crystal & system & functional & remark & enthalpy change from the free reactants at 298 K [kJ/mol] \\
\hline
reactant complex of the gas-phase ligand exchange Cu(hfac)(vtms) + AlH3 → CuH(vtms) + AlH2(hfac) & singlet; hfac: hexafluoroacetylacetonate, vtms: vinyltrimethylsilane, SiC5H12 & ωB97M-V//ωB97X-D3(BJ) & not checked against measurements & -71.5 \\
reactant complex of the gas-phase abstraction MoH2Cp2 + Cl → MoHCp2 + HCl & S = 1/2 & ωB97M-V//ωB97X-D3(BJ) & not checked against measurements & -152.6 \\
pre-reaction complex of the gas-phase oxidative addition RhCl(PF3)2 + SiH2Cl2 → RhH(SiHCl2)Cl(PF3)2 & 2S+1 = 1 & r²SCAN-D4//ωB97X-D3(BJ) & not checked against measurements & -69.4 \\
pre-reaction complex of the gas-phase oxidative addition Ru(CO)4 + SiH2Cl2 → Ru(SiH2Cl)Cl(CO)4 & 2S+1 = 1 & r²SCAN-D4//ωB97X-D3(BJ) & not checked against measurements & -28.1 \\
reactant complex of the gas-phase ligand exchange Ru(C2H5)Cp(CO)2 + AlH3 → RuH(C2H5)(CO)2 + AlH2Cp & 2S+1 = 1 & PBE0-D3(BJ)//ωB97X-D3(BJ) & not checked against measurements & -50.0 \\
product complex (PC) for the ligand exchange NbCl5(g) + Al(C2H5)3(g) → Nb(C2H5)Cl4(g) + Al(C2H5)2Cl(g) & 2S+1 = 1 & PW6B95-D3(BJ)//ωB97X-D3(BJ) & not checked against measurements & -145.8 \\
reactant complex of the gas-phase oxidative addition Ru(Me-amd)2(CO) + NH3 → RuH(Me-amd)2(NH2)(CO) & singlet; Me-amd: N,N'-dimethylacetamidinate & ωB97M-V//ωB97X-D3(BJ) & not checked against measurements & -105.6 \\
intermediate of the gas-phase oxidative addition Mo(CH2CHCH2)Cp(CO) + H2 → MoH2(CH2CHCH2)Cp(CO) & on the singlet surface, new bonds made with the old ones still present & r²SCAN-D4//ωB97X-D3(BJ) & not checked against measurements & -85.1 \\
gas-phase adduct of CuCl with SiH2Cl2 preceding the silylation step that forms Cu(SiHCl2) and HCl & 2S+1 = 1 & PW6B95-D3(BJ)//ωB97X-D3(BJ) & not checked against measurements & -83.3 \\
product complex (PC) for the ligand exchange InF3(g) + BH3(g) → InHF2(g) + BH2F(g) & 2S+1 = 1 & ωB97M-V//ωB97X-D3(BJ) & not checked against measurements & -238.5 \\
the reactant complex of the gas-phase reaction MoOCl4 + cyclo[OSiH2OSiH2OSiH2] → MoO(OSiH2OSiH2OSiH2Cl)Cl3 & singlet; second reactant: a molecular model of a siloxane ring of three Si; surface modeled: silica & PW6B95-D3(BJ)//ωB97X-D3(BJ) & not checked against measurements & -44.1 \\
the reactant complex of the gas-phase protolysis CoCl2 + HI → CoClI + HCl & quartet & PBE0-D3(BJ)//ωB97X-D3(BJ) & not checked against measurements & -42.8 \\